Simulation summary

Crystal, Space group, Case, Method, Remark, Surface energy [J m⁻²]
(110) Pd5 Ta1 Zn4 surface, "P4/mmm, #123", t_film = 8.0 Å, r2SCAN+SOC, doubtful: it includes the strain energy of another functional's geometry, 1.74